Simulation summary

3C-SiC [F4̄3m, No. 216], nearest-neighbor P_{Si}–Hᵢ pair, minimum-energy configuration at every charge state by r2SCAN (remark: the pair may not be bound; not checked against measurements) -> lowest principal value of the elastic dipole (positive if it expands the crystal) (charge +2, Fermi level at the valence band top) -3.8 eV, middle principal value of the elastic dipole (positive if it expands the crystal) (charge +2, Fermi level at the valence band top) 1.1 eV, highest principal value of the elastic dipole (positive if it expands the crystal) (charge +2, Fermi level at the valence band top) 3.8 eV
wurtzite GaN [P63mc], As on N's site next to interstitial H, in its lowest form at each charge by HSE06 (remark: not checked against measurements) -> lowest principal value of the elastic dipole (positive if it expands the crystal) (charge +1, Fermi level at the valence band top) 20.6 eV, middle principal value of the elastic dipole (positive if it expands the crystal) (charge +1, Fermi level at the valence band top) 29.0 eV, highest principal value of the elastic dipole (positive if it expands the crystal) (charge +1, Fermi level at the valence band top) 34.0 eV
monoclinic Ga₂O₃, nearest-neighbor Ge_{Ga}–Hᵢ pair, minimum-energy configuration at every charge state by DD-r2SCAN (remark: the pair may not be bound; not checked against measurements) -> lowest principal value of the elastic dipole (positive if it expands the crystal) (charge +2, Fermi level at the valence band top) -0.5 eV, middle principal value of the elastic dipole (positive if it expands the crystal) (charge +2, Fermi level at the valence band top) 2.1 eV, highest principal value of the elastic dipole (positive if it expands the crystal) (charge +2, Fermi level at the valence band top) 4.9 eV
wurtzite AlN [P63mc], interstitial N, in its lowest form at each charge by DD-r2SCAN (remark: not checked against measurements) -> lowest principal value of the elastic dipole (positive if it expands the crystal) (charge 0) 11.8 eV, middle principal value of the elastic dipole (positive if it expands the crystal) (charge 0) 12.0 eV, highest principal value of the elastic dipole (positive if it expands the crystal) (charge 0) 21.1 eV
baddeleyite-type HfO₂, nearest-neighbor Si_{Hf}–Cuᵢ pair, minimum-energy configuration at every charge state by r2SCAN (remark: not checked against measurements) -> lowest principal value of the elastic dipole (positive if it expands the crystal) (charge +1, Fermi level at the valence band top) -12.8 eV, middle principal value of the elastic dipole (positive if it expands the crystal) (charge +1, Fermi level at the valence band top) -0.4 eV, highest principal value of the elastic dipole (positive if it expands the crystal) (charge +1, Fermi level at the valence band top) 10.1 eV
Si, Bᵢ defect, ground-state configuration along the migration path by HSE06 (remark: a rival form or path lies close; the same calculation in r2SCAN missed its lab check) -> lowest principal value of the elastic dipole (positive if it expands the crystal) (charge +1, Fermi level at the valence band top) -3.8 eV, middle principal value of the elastic dipole (positive if it expands the crystal) (charge +1, Fermi level at the valence band top) -1.1 eV, highest principal value of the elastic dipole (positive if it expands the crystal) (charge +1, Fermi level at the valence band top) -1.1 eV
ordered Hf₀.₅Zr₀.₅O₂ [Pc, No. 7], Ta_{Hf} defect, atomically ordered alloy, global-minimum geometry for each charge state q by r2SCAN (remark: the supercell may bias an open shell's anisotropy; not checked against measurements) -> lowest principal value of the elastic dipole (positive if it expands the crystal) (charge -1, Fermi level at the valence band top) -1.7 eV, middle principal value of the elastic dipole (positive if it expands the crystal) (charge -1, Fermi level at the valence band top) 2.4 eV, highest principal value of the elastic dipole (positive if it expands the crystal) (charge -1, Fermi level at the valence band top) 4.1 eV
alpha-Al₂O₃, Fe_{Al} defect, minimum-energy configuration at every charge state by HSE06 (remark: the supercell may bias an open shell's anisotropy; not checked against measurements) -> lowest principal value of the elastic dipole (positive if it expands the crystal) (charge 0) 6.1 eV, middle principal value of the elastic dipole (positive if it expands the crystal) (charge 0) 7.2 eV, highest principal value of the elastic dipole (positive if it expands the crystal) (charge 0) 7.2 eV
rutile SnO2 [P42/mnm], Si on Sn's site next to a vacancy of Sn, in the lowest form on its migration path by HSE06 (remark: a rival form or path lies close; not checked against measurements) -> lowest principal value of the elastic dipole (positive if it expands the crystal) (charge -4, Fermi level at the valence band top) -4.9 eV, middle principal value of the elastic dipole (positive if it expands the crystal) (charge -4, Fermi level at the valence band top) -3.4 eV, highest principal value of the elastic dipole (positive if it expands the crystal) (charge -4, Fermi level at the valence band top) -2.9 eV
β-Si₃N₄, Sb_{N} defect, minimum-energy configuration at every charge state by HSE06 (remark: not checked against measurements) -> lowest principal value of the elastic dipole (positive if it expands the crystal) (charge 0) 8.0 eV, middle principal value of the elastic dipole (positive if it expands the crystal) (charge 0) 26.5 eV, highest principal value of the elastic dipole (positive if it expands the crystal) (charge 0) 39.9 eV
sinoite (Si₂N₂O), Al_{Si} defect, minimum-energy configuration at every charge state by HSE06 (remark: the supercell may bias an open shell's anisotropy; not checked against measurements) -> lowest principal value of the elastic dipole (positive if it expands the crystal) (charge 0) 3.1 eV, middle principal value of the elastic dipole (positive if it expands the crystal) (charge 0) 6.5 eV, highest principal value of the elastic dipole (positive if it expands the crystal) (charge 0) 8.6 eV
hcp Co [P6₃/mmc, No. 194], W_{Co} defect by PBEsol (remark: the same calculation in RPBE missed its lab check) -> lowest principal value of the elastic dipole (positive if it expands the crystal) 4.2 eV, middle principal value of the elastic dipole (positive if it expands the crystal) 5.7 eV, highest principal value of the elastic dipole (positive if it expands the crystal) 5.7 eV
ZnO, Bᵢ defect, ground-state configuration along the migration path by r2SCAN (remark: not checked against measurements) -> lowest principal value of the elastic dipole (positive if it expands the crystal) (charge +3, Fermi level at the valence band top) 25.7 eV, middle principal value of the elastic dipole (positive if it expands the crystal) (charge +3, Fermi level at the valence band top) 26.0 eV, highest principal value of the elastic dipole (positive if it expands the crystal) (charge +3, Fermi level at the valence band top) 26.0 eV
alpha-quartz SiO2 [P3221], Al on Si's site next to a vacancy of O, in its lowest form at each charge by r2SCAN (remark: not checked against measurements) -> lowest principal value of the elastic dipole (positive if it expands the crystal) (charge -1, Fermi level at the valence band top) -3.1 eV, middle principal value of the elastic dipole (positive if it expands the crystal) (charge -1, Fermi level at the valence band top) 1.6 eV, highest principal value of the elastic dipole (positive if it expands the crystal) (charge -1, Fermi level at the valence band top) 4.1 eV
InGaZnO4 [P2/m], Li on Zn's site next to interstitial F, with its cations ordered, in its lowest form at each charge by r2SCAN (remark: the pair may not be bound; not checked against measurements) -> lowest principal value of the elastic dipole (positive if it expands the crystal) (charge -2, Fermi level at the valence band top) -2.5 eV, middle principal value of the elastic dipole (positive if it expands the crystal) (charge -2, Fermi level at the valence band top) 8.8 eV, highest principal value of the elastic dipole (positive if it expands the crystal) (charge -2, Fermi level at the valence band top) 13.2 eV
MgO, nearest-neighbor B_{Mg}–Hᵢ pair, minimum-energy configuration at every charge state by DD-r2SCAN (remark: not checked against measurements) -> lowest principal value of the elastic dipole (positive if it expands the crystal) (charge 0) 1.3 eV, middle principal value of the elastic dipole (positive if it expands the crystal) (charge 0) 1.3 eV, highest principal value of the elastic dipole (positive if it expands the crystal) (charge 0) 12.1 eV
monoclinic ZrO₂ [P2₁/c, No. 14], Ruᵢ defect, ground-state configuration along the migration path by PBEsol (remark: a rival form or path lies close; the supercell may bias an open shell's anisotropy; not checked against measurements) -> lowest principal value of the elastic dipole (positive if it expands the crystal) (charge +1, Fermi level at the valence band top) 2.8 eV, middle principal value of the elastic dipole (positive if it expands the crystal) (charge +1, Fermi level at the valence band top) 8.9 eV, highest principal value of the elastic dipole (positive if it expands the crystal) (charge +1, Fermi level at the valence band top) 15.0 eV
diamond (C), Se_{C} defect, minimum-energy configuration at every charge state by r2SCAN -> lowest principal value of the elastic dipole (positive if it expands the crystal) (charge 0) 14.3 eV, middle principal value of the elastic dipole (positive if it expands the crystal) (charge 0) 49.1 eV, highest principal value of the elastic dipole (positive if it expands the crystal) (charge 0) 49.1 eV
C54 TiSi2 [Fddd], N on Si's site by PBEsol (remark: not checked against measurements) -> lowest principal value of the elastic dipole (positive if it expands the crystal) -12.3 eV, middle principal value of the elastic dipole (positive if it expands the crystal) -4.9 eV, highest principal value of the elastic dipole (positive if it expands the crystal) -0.8 eV
cubic Sc₂O₃ [Ia3̄, No. 206], Al_{Sc} defect, minimum-energy configuration at every charge state by HSE06 (remark: the supercell may bias an open shell's anisotropy; not checked against measurements) -> lowest principal value of the elastic dipole (positive if it expands the crystal) (charge +1, Fermi level at the valence band top) -8.6 eV, middle principal value of the elastic dipole (positive if it expands the crystal) (charge +1, Fermi level at the valence band top) -7.1 eV, highest principal value of the elastic dipole (positive if it expands the crystal) (charge +1, Fermi level at the valence band top) -4.7 eV